DFT results

We ran r2SCAN on a (11-20) surface slab of CuYP (~8 Å thick, indexed on the ordered crystal's axes, outermost Cu replaced by Co) (remark: doubtful) and found that its work function is 3.62 eV.